compound	case	method	remark	result
Si-N cleavage by F⁻(aq) + NH$_4$⁺(aq) in Si(OH)$_3$-NHSiH$_3$ (SiN cluster model)	3 further explicit waters, etchant at 1 mol/L, its parts already together, associative path	ωB97M-V/SMD//B3LYP-D4	this method missed its lab check	G$_{rel}$ of the reactant complex (RC) at 25 °C, with the infinitely separated reactants set to zero 7.0 kJ/mol; ΔG‡(TS1) vs. separated reactants (Si–F formation, 25 °C) 34.9 kJ/mol; G$_{rel}$ of the 1st intermediate (adduct, T = 25 °C, referenced to separated reactants) 24.6 kJ/mol; TS2 free energy referenced to the free reactants (H-transfer step, T = 25 °C) 38.5 kJ/mol; Gibbs free energy change from the separated reactants to the second intermediate, an adduct, at 25 °C 15.4 kJ/mol; free energy of the product complex with respect to the isolated reactants at 25 °C -4.4 kJ/mol
aqueous cleavage of the Si-O bond of Si(OH)3-OC2H5 (a cluster model of deposited SiO2) by HF2⁻	3 further explicit waters, etchant at 1 mol/L, associative path	LC-ωPBE-D3(BJ)/SMD//B3LYP-D4	this method missed its lab check	G$_{rel}$ of the reactant complex (RC) at 25 °C, with the infinitely separated reactants set to zero 14.5 kJ/mol; Gibbs energy of activation for TS1 measured from the separated reactants (Si-F formation and H transfer, 25 °C) 54.0 kJ/mol; G$_{rel}$ of the 1st intermediate (adduct, T = 25 °C, referenced to separated reactants) 38.5 kJ/mol; TS2 free energy vs. free reactants (2 H transfers, 25 °C) 51.6 kJ/mol; Gibbs free energy change from the separated reactants to the second intermediate, an adduct, at 25 °C 33.7 kJ/mol; free energy of the product complex with respect to the isolated reactants at 25 °C 3.7 kJ/mol
cleavage of the Ge–O bond by H$_3$PO$_4$ in water for the Ge(OH)$_3$-OGeH$_3$ cluster model of GeO$_2$	3 further explicit waters, etchant at 1 mol/L, associative path	r2SCAN-D4/SMD//B3LYP-D4	this method missed its lab check	G$_{rel}$ of the reactant complex (RC) at 25 °C, with the infinitely separated reactants set to zero 9.0 kJ/mol; ΔG‡(TS1) vs. separated reactants (Ge–O formation, 25 °C) 21.4 kJ/mol; G$_{rel}$ of the 1st intermediate (adduct, T = 25 °C, referenced to separated reactants) 10.4 kJ/mol; TS2 free energy referenced to the free reactants (H-transfer step, T = 25 °C) 11.7 kJ/mol; Gibbs free energy change from the separated reactants to the second intermediate, an adduct, at 25 °C 18.5 kJ/mol; Gibbs free energy of TS3 (Ge-O bond cleavage) relative to the separated reactants at 25 °C 28.8 kJ/mol
Si-O bond breaking by H2O, with assistance from H$_2$SO$_4$, in the water-solvated Si(OH)$_2$F-OSiH$_3$ cluster model of SiO$_2$	3 further explicit waters, etchant at 1 mol/L, its parts already together, associative path	LC-ωPBE-D3(BJ)/SMD//B3LYP-D4	this method missed its lab check	G$_{rel}$ of the reactant complex (RC) at 25 °C, with the infinitely separated reactants set to zero 21.4 kJ/mol; ΔG‡(TS1) vs. separated reactants (Si–O formation, 25 °C) 56.5 kJ/mol; G$_{rel}$ of the 1st intermediate (adduct, T = 25 °C, referenced to separated reactants) 40.3 kJ/mol; TS2 free energy referenced to the free reactants (H-transfer step, T = 25 °C) 60.2 kJ/mol; Gibbs free energy change from the separated reactants to the second intermediate, an adduct, at 25 °C 57.5 kJ/mol; G$_{rel}$ of the 3rd intermediate (adduct, T = 25 °C, zero at isolated reactants) 59.6 kJ/mol
Si–Si bond cleavage in the SiGe cluster model SiH(GeH$_3$)(SiH$_3$)-SiH$_3$ by F⁻ in aqueous solution	3 further explicit waters, etchant at 1 mol/L, associative path	LC-ωPBE-D3(BJ)/SMD//B3LYP-D4	this method missed its lab check	G$_{rel}$ of the reactant complex (RC) at 25 °C, with the infinitely separated reactants set to zero 37.2 kJ/mol; ΔG‡(TS1) vs. separated reactants (Si–F formation, 25 °C) 67.2 kJ/mol; G$_{rel}$ of the 1st intermediate (adduct, T = 25 °C, referenced to separated reactants) 63.6 kJ/mol; second-intermediate free energy referenced to the free reactants (bond broken, entering group bonded to the centre, 25 °C) 129.0 kJ/mol; G(TS3) − ΣG(isolated reactants) for Si–O bond making with H transfer at 25 °C 131.9 kJ/mol; free energy of the product complex with respect to the isolated reactants at 25 °C 5.0 kJ/mol
the aqueous cleavage of the Ge-O bond of Ge(OGeH3)(OH)2-OGeH3 (a cluster model of GeO2) by H2O2 (keeping its O-O bond)	3 further explicit waters, etchant at 1 mol/L, associative path	LC-ωPBE-D3(BJ)/SMD//B3LYP-D4	this method missed its lab check	G$_{rel}$ of the reactant complex (RC) at 25 °C, with the infinitely separated reactants set to zero 17.7 kJ/mol; G$_{rel}$ of the 1st TS (Ge–O formation with 3-fold H transfer, 25 °C, separated reactants as reference) 78.9 kJ/mol; G$_{rel}$ of the 1st intermediate (adduct, T = 25 °C, referenced to separated reactants) 45.1 kJ/mol; Gibbs free energy change from the separated reactants to the second intermediate, an adduct, at 25 °C 44.0 kJ/mol; Gibbs energy at 25 °C of the second transition state, where the germanium–oxygen bond breaks, referenced to infinitely separated reactants 55.0 kJ/mol; free energy of the product complex with respect to the isolated reactants at 25 °C 46.7 kJ/mol
OH⁻-induced Si–Si cleavage of Si(OH)$_2$F-SiH$_3$ in water (cluster model for Si)	3 further explicit waters, etchant at 1 mol/L, associative path	ωB97M-V/C-PCM//B3LYP-D4	this method missed its lab check	G$_{rel}$ of the reactant complex (RC) at 25 °C, with the infinitely separated reactants set to zero -26.1 kJ/mol; ΔG‡(TS1) vs. separated reactants (Si–O formation, 25 °C) 12.7 kJ/mol; G$_{rel}$ of the 1st intermediate (adduct, T = 25 °C, referenced to separated reactants) -29.3 kJ/mol; Gibbs energy change from the separated reactants to transition state 2 (Si–Si bond scission) at 25 °C -9.4 kJ/mol; second-intermediate free energy referenced to the free reactants (bond broken, entering group bonded to the centre, 25 °C) -37.1 kJ/mol; G$_{rel}$ of the 3rd TS (H transfer, T = 25 °C, zero at separated reactants) -33.7 kJ/mol
aqueous cleavage of the Si-N bond of Si(NH2)2F-NHSiH3 (a cluster model of silicon nitride) by NH2OH (by its O)	3 further explicit waters, etchant at 1 mol/L, associative path	LC-ωPBE-D3(BJ)/SMD//B3LYP-D4	this method missed its lab check	G$_{rel}$ of the reactant complex (RC) at 25 °C, with the infinitely separated reactants set to zero 23.5 kJ/mol; ΔG‡(TS1) vs. separated reactants (Si–O formation, 25 °C) 44.0 kJ/mol; G$_{rel}$ of the 1st intermediate (adduct, T = 25 °C, referenced to separated reactants) 29.7 kJ/mol; TS2 free energy referenced to the free reactants (H-transfer step, T = 25 °C) 29.1 kJ/mol; Gibbs free energy change from the separated reactants to the second intermediate, an adduct, at 25 °C 25.9 kJ/mol; G$_{rel}$ of the 3rd intermediate (adduct, T = 25 °C, zero at isolated reactants) -23.0 kJ/mol
aqueous-phase Si–C scission by HF in the Si(CH$_2$SiH$_3$)$_2$F-CH$_2$SiH$_3$ cluster model of SiC or SiCO	3 further explicit waters, etchant at 1 mol/L, associative path	LC-ωPBE-D3(BJ)/SMD//B3LYP-D4	this method missed its lab check	G$_{rel}$ of the reactant complex (RC) at 25 °C, with the infinitely separated reactants set to zero 27.7 kJ/mol; ΔG of the adduct intermediate with respect to the separate reactants at 25 °C 69.7 kJ/mol; G(TS2) − ΣG(isolated reactants) for Si–C breaking with 2 H transfers at 25 °C 174.3 kJ/mol; free energy of the product complex with respect to the isolated reactants at 25 °C -66.7 kJ/mol
acidic Si–O hydrolysis (cluster: Si(OH)$_2$F-OSiH$_3$, model for: SiO$_2$, etchant: aq. H$_3$O⁺)	2 further explicit waters, etchant at 1 mol/L, associative path	ωB97M-V/C-PCM//B3LYP-D4	this method missed its lab check; probably too high, as the hydronium must stay beside the bond	G$_{rel}$ of the reactant complex (RC) at 25 °C, with the infinitely separated reactants set to zero 25.7 kJ/mol; Gibbs energy of activation for TS1 measured from the separated reactants (Si-O formation and H transfer, 25 °C) 79.6 kJ/mol; G$_{rel}$ of the 1st intermediate (adduct, T = 25 °C, referenced to separated reactants) 80.6 kJ/mol; Gibbs free energy change from the separated reactants to the second intermediate, an adduct, at 25 °C 82.9 kJ/mol; Gibbs free energy of TS3 (Si-O bond cleavage) relative to the separated reactants at 25 °C 82.3 kJ/mol; free energy of the product complex with respect to the isolated reactants at 25 °C 54.0 kJ/mol
cleavage of the In–O bond by H$_3$PO$_4$ in water for the In(OH)$_2$(H$_2$O)-OIn(OH)$_2$(H$_2$O) cluster model of In$_2$O$_3$	3 further explicit waters, etchant at 1 mol/L, a path on which the metal first binds the new group	LC-ωPBE-D3(BJ)/SMD//B3LYP-D4	this method missed its lab check; includes the metal's uptake of water; the metal may hold too few waters; forms with a further bridge, which can be much lower, were left out	G$_{rel}$ of the reactant complex (RC) at 25 °C, with the infinitely separated reactants set to zero -78.4 kJ/mol; ΔG‡(TS1) vs. separated reactants (In–O formation, 25 °C) -55.9 kJ/mol; G$_{rel}$ of the 1st intermediate (intact bond, new metal-bound group other than H2O, T = 25 °C, referenced to separated reactants) -71.0 kJ/mol; ΔG of the second intermediate vs. separated reactants (bond intact, new ligand other than H2O on the metal, 25 °C) -93.7 kJ/mol; Gibbs energy of the third activated complex (In-O bond forming) minus the summed Gibbs energies of the individual reactants at 25 °C -78.0 kJ/mol; third-intermediate free energy relative to infinitely separated reactants (non-water ligand added to the metal, bond still intact, T = 25 °C) -99.6 kJ/mol
Si-O bond breaking by H2O, with assistance from H$_3$PO$_4$, in the water-solvated Si(OSiH$_3$)$_2$(OH)-OSiH$_3$ cluster model of SiO$_2$	3 further explicit waters, etchant at 1 mol/L, associative path	PBE0-D3(BJ)/SMD//B3LYP-D4	this method missed its lab check	G$_{rel}$ of the reactant complex (RC) at 25 °C, with the infinitely separated reactants set to zero 25.7 kJ/mol; ΔG‡(TS1) vs. separated reactants (Si–O formation, 25 °C) 58.2 kJ/mol; ΔG of the adduct intermediate with respect to the separate reactants at 25 °C 56.6 kJ/mol; free energy of the second transition state (Si–O bond breaking and 2 hydrogen transfers) with respect to the isolated reactants at 25 °C 67.0 kJ/mol; free energy of the product complex with respect to the isolated reactants at 25 °C 18.9 kJ/mol